Holes in ScInS3 [Cmc21] was studied in r2SCAN + spin-orbit coupling, where its Seebeck coefficient at 900 K (doping 1e+18 per cm³) equals 628 μV/K, its Seebeck coefficient at 900 K (doping 1e+19 per cm³) equals 430 μV/K, its Seebeck coefficient at 900 K (doping 1e+20 per cm³) equals 239 μV/K and its Seebeck coefficient at 900 K (doping 1e+21 per cm³) equals 99 μV/K.